Computed values

crystal	space group	theory	result
InAlO3	P6_3/mmc, hexagonal	r2SCAN+rVV10	density 5.84 g/cm³; energy above competing phases 31 meV/atom; cohesive energy 5.60 eV/atom
LiAg2Sb	P6_3/mmc, hexagonal	DFT-r2SCAN	density 7.23 g/cm³; energy above competing phases 87 meV/atom; cohesive energy 2.63 eV/atom; states at Fermi level 0.20 per eV per atom
Ca4TlPb3	Im-3m, cubic	DFT-r2SCAN	density 6.87 g/cm³; energy above competing phases 11 meV/atom; cohesive energy 2.97 eV/atom; states at Fermi level 0.54 per eV per atom
AgAuGa2Te4	I-42m, tetragonal	r2SCAN+rVV10	density 6.62 g/cm³; cohesive energy 3.12 eV/atom; states at Fermi level 0.012 per eV per atom